First-principles data

According to DFT-r2SCAN, CaMg$_2$P$_2$ [No. 164] has a cell volume per atom of 21.5 Å³ per atom.
At the optB88-vdW level, HfNbC [R3m] shows a cell volume per atom of 15.3 Å³ per atom.
At the DFT-PBEsol level, Sc$_2$InAlC [No. 123] shows a stiffness matrix element C33 of 203.9 GPa, a stiffness matrix element C44 of 98.58 GPa, a direction-averaged Drude plasma frequency of 2.228 eV, an ab-plane unscreened plasma frequency of 2.241 eV, an ω$_p$ ∥ c of 2.201 eV and a direction-averaged ρλ of 50.65 10⁻¹⁶ Ω m².
According to DFT-PBEsol, RhGeO4 [Cmmm] (-1% uniaxial strain along [010]) has a lowest ω$_{opt}$(Γ) (< 0 if imaginary) of 123.3 1/cm.
At the DFT-PBEsol level, LaYCu$_2$O$_4$ [No. 164] (superlattice period 1 + 1) shows a polycrystalline shear modulus in the Voigt-Reuss-Hill approximation of 28.13 GPa, a VRH-averaged elastic modulus E of 78.17 GPa, an ω$_{max}$(Γ) of the simulation cell of 722.5 1/cm and a ν (Hill average) of 0.389.
According to SG4, MgBe2SeS2 [Cc] (-1.2% uniaxial strain along [001]) (remark: without LO-TO splitting) has a highest Γ-point phonon frequency of 571 1/cm.
At the DFT-PBEsol level, CaRuCoSi$_2$ [No. 119] (remark: without LO-TO splitting) shows a highest Γ-point phonon frequency of 437 1/cm.
According to rVV10, SnBr2I2 [C2/c] (at 4.5 GPa) has a lowest ω$_{opt}$(Γ) (< 0 if imaginary) of 32.65 1/cm.
At the DFT-r2SCAN level, Cs$_3$KAu$_2$P$_2$ [No. 6] (using the Cs$_3$KAg$_2$P$_2$ cell parameters) (remark: doubtful) shows an ε(0) of 12.4.
According to r²SCAN+rVV10, MnGaGe [P4/nmm] (-3.6% biaxial strain in the (100) plane, other dimensions held) has a N(E) within ~0.2 eV of E$_F$ of 0.357 states/eV per atom, a spin polarisation near the Fermi level of 37.50 %, a largest on-site spin moment of 2.577 μ_B, an energy difference ΔE with respect to the unstrained lattice of 22.17 meV/atom and a mean in-plane normal stress in the tension-positive convention of -7.800 GPa. Experiment gives unstrained MnGaGe (Cu2Sb type, P4/nmm) an ordered moment of 1.66 μB (for Mn, M(I) site).
At the DFT-HSE06 level, YNiHgGe2 [I-4m2] (on the lattice of YNiHgSi2) shows a computed E$_g$ of 0.00 eV.
According to WC, carborundum [No. 24] (biaxial ε$_∥$ = +0.5%, (001) plane) has a computed E$_g$ of 0.00 eV. When unstrained SiC (4H, P63mc) is measured, the band gap is 3.2 eV (300 K).
According to DFT-HSE06, Nb4AlC2P [P-6m2] has a computed E$_g$ of 0.00 eV.
According to MS-B86bl, WP2 [Cmc21] (+1% biaxial strain in the (001) plane) has a N(E) within ~0.2 eV of E$_F$ of 0.188 states/eV per atom, an energy difference ΔE with respect to the unstrained lattice of 3.726 meV/atom and a mean in-plane normal stress in the tension-positive convention of 4.087 GPa.
At the SevenNet-0 (machine-learned potential) level, Hf$_4$ZnAlN$_2$ [No. 187] shows a lowest ω$_{opt}$(Γ) (< 0 if imaginary) of 38.86 1/cm.
According to DFT-PBEsol, PdAuCu [No. 107] has a stiffness matrix element C13 of 177.0 GPa, a stiffness matrix element C33 of 193.2 GPa, a stiffness matrix element C44 of 93.32 GPa, a direction-averaged Drude plasma frequency of 6.610 eV, an ab-plane unscreened plasma frequency of 6.630 eV and an ω$_p$ ∥ c of 6.569 eV.
According to PET-OMAD-S (machine-learned potential), SrPbTeO$_6$ [No. 149] has a lowest ω$_{opt}$(Γ) (< 0 if imaginary) of 83.40 1/cm, a Tr(κ$_L$)/3 at 300 K of 4.013 W/(m K), a 300 K lattice thermal conductivity (LTC) transverse to the c axis of 4.635 W/(m K), a lattice contribution to the c-axis thermal conductivity at 300 K of 2.770 W/(m K) and an average κ$_L$ at 300 K (isotopically pure) of 4.033 W/(m K).
At the r²SCAN+rVV10 level, MgMnNi4Au2N2 [I4/mmm] (remark: not the ground state) shows a N(E) within ~0.2 eV of E$_F$ of 0.470 states/eV per atom, a spin polarisation near the Fermi level of -3.95 % and a largest on-site spin moment of 3.202 μ_B.
According to DFT-r2SCAN, MgHg4SSeTe3 [No. 8] (remark: without LO-TO splitting) has a highest Γ-point phonon frequency of 302 1/cm.
At the rev-vdW-DF2 level, TaMoRuPt [No. 40] (remark: doubtful: it includes the strain energy of another functional's geometry) shows an enthalpy of formation of -0.17 eV per atom.
According to DFT-r2SCAN, Ga$_3$PAsSb [No. 8] (using the In$_3$PAsSb cell parameters) has a computed E$_g$ of 0.00 eV.
At the r²SCAN+rVV10 level, Sr$_6$ZrO$_8$ [No. 225] (6 GPa) shows a computed E$_g$ of 4.33 eV.
At the DFT-r2SCAN level, NbVS$_5$ [No. 62] shows an enthalpy of formation of -0.66 eV per atom.
At the LAK level, Al$_5$PSb$_4$ [No. 82] (ε$_{biax}$ = +2.4% in the (001) plane, all other strains zero) shows a computed E$_g$ of 1.73 eV.
At the DFT-HSE06 level, diindium trisulfide [No. 109] shows a computed minimum direct band gap of 2.916 eV. Experiment gives In2S3 (β, tetragonal, spinel type, I41/amd) a smallest direct gap of 2.03 eV.
According to DFT-HSE06, Ba$_2$Ca$_2$BiTe$_2$Br [No. 139] has an ω$_{max}$(Γ) of the simulation cell of 146.1 1/cm.
According to DFT-HSE06, BaMgAg$_2$Si [No. 119] (using the BaMgAg$_2$Al cell parameters) has a lowest ω$_{opt}$(Γ) (< 0 if imaginary) of 57.37 1/cm.
According to DFT-HSE06, La$_3$Sn [No. 139] has a computed E$_g$ of 0.00 eV.
According to PBEsol+SOC, TaVMn$_4$Ga$_2$ [No. 139] (remark: doubtful) has a net magnetization of 0.59 μB per atom.
At the DFT-r2SCAN level, Si$_7$Ge$_5$P$_{16}$ [No. 1] shows a CBM effective mass of 0.62 m0.
According to PET-OMat-S (machine-learned potential), LaGaSiN [No. 129] has a polycrystalline shear modulus in the Voigt-Reuss-Hill approximation of 22.52 GPa, a VRH-averaged elastic modulus E of 61.77 GPa, a stiffness matrix element C11 of 87.88 GPa, a stiffness matrix element C12 of 60.12 GPa, a stiffness matrix element C13 of 78.13 GPa and a stiffness matrix element C33 of 169.0 GPa.
According to BEEF-vdW, MgCd$_3$SeS$_3$ [No. 38] has a computed E$_g$ of 1.17 eV.